DFT results

With r2SCAN meta-GGA, we obtain for a (100)-oriented surface of SrPd2Au4 (I4/mmm, #139) (7.0 Å thick film) a nearest-neighbor distance averaged over all atoms of 2.782 Å, a slab thickness between the outermost nuclei of 5.994 Å and a minimum nearest-neighbour distance of 2.672 Å. Calculations on inverse Heusler Fe2NiGa with DFT (PBEsol) yield a c12 of 182.7 GPa, a c44 of 138.7 GPa, a largest atomic spin magnetic moment of 2.623 μ_B and a Poisson's ratio from the Hill-averaged bulk and shear moduli of 0.339. With PET-OMat-S (machine-learned potential), we obtain for the neutral Li vacancy in LiNbIrAl (F-43m, #216) (32-atom supercell, referenced to the pure elements) an E_f of 0.66 eV. Calculations on ordered WSe0.5Te1.5 (P2/m, #10) with rev-vdW-DF2 yield a theoretical E_g (direct) of 0.914 eV. Calculations on a neutral H interstitial defect in Zr3Nb2N5 (C2/m, #12) (calculated in a cell of 30 atoms) with DFT (PBEsol) yield a D(E) averaged from about 0.4 eV below to about 0.4 eV above E_F of 0.320 states/eV per atom. With r2SCAN meta-GGA, we obtain for Al2SbBi (I-42d, #122) a V/N of 30.8 Å³/atom. Calculations on a thin (100)-oriented layer of SrIn2Bi (thickness ≈ 10 Å, indices referred to the ordered cell) with HISS+SOC (remark: doubtful) yield a workfunction of 3.45 eV. With HSE06 hybrid DFT, we obtain for Ge replacing As in AlAs (P4_2/mnm, #136) (1 in every 16 substituted) a theoretical largest spacing between adjacent energy levels near the Fermi level of 1.698 eV and a theoretical energy of the lowest unoccupied state relative to the highest occupied state of 0.000 eV. In the lab, undoped AlAs (F-43m) shows a band gap of 2.2 eV (0 K). With DFT-LDA, we obtain for GeSiO4 (I41md) (remark: doubtful: it includes the strain energy of another functional's geometry) a ΔH_f of -2.53 eV per atom. With DFT (PBEsol), we obtain for a (001)-oriented surface of Ti5Mo (P-1, #2) (13.2 Å thick film) a D(E) averaged from about 0.2 eV below to about 0.2 eV above E_F of 1.506 states/eV per atom. Calculations on Al substituting for Cd (next to 1 S and 3 Se) in Cd4SSe3 (Pmm2) (1 in 16) with r2SCAN meta-GGA yield an a-axis length of 4.289 Å, a b-axis lattice constant of 8.573 Å, a lattice parameter c of 6.057 Å, a doped-site bond distance d_avg, averaged over the 4 nearest neighbours of 2.398 Å and an atomic volume change ΔΩ/Ω_0 of -0.324 %. With DFT-LDA, we obtain for the (001) surface of TaNb2W8 (C2/m) (20.6 Å film) a workfunction of 4.15 eV.